dissociative (e,2e) ionization of gas-phase Mo(CO)(N₂) to CO⁺ and neutral Mo(N₂); PBE0-D3(BJ)//ωB97X-D3(BJ) (remark: not checked against measurements; a ground state's spin is unsure; a ligand is only loosely held, with no true bond); thermochemical threshold energy at 0 K 15.42 eV